When Na2Ga2O2SSe (Pm) (+1% biaxial strain in the (001) plane) is calculated with DFT-PBEsol, the lowest zone-centre optic mode frequency (negative when imaginary) is 71.58 cm-1, the mean clamped-ion dielectric constant is 4.077 and the orientationally averaged refractive index in the long-wavelength limit is 2.019.